Calculated properties

We ran PBEsol+DMFT at 600 K with a fixed double counting, paramagnetic on fcc NiH (double counting: fixed, kelvin: 600) and found that its paramagnet's gap by DMFT is 0.0 eV, its mass enhancement by DMFT is 1.6, its electronic heat capacity coefficient γ by DMFT, per formula unit is 2.5 mJ/(mol K²), its paramagnet's largest lasting local moment along one axis by DMFT is 0.1 μB and its largest instantaneous local moment along one axis by DMFT is 0.98 μB.